- Ge2SSe3, ultrathin sheet: r²SCAN (remark: doubtful) workfunction 5.71 eV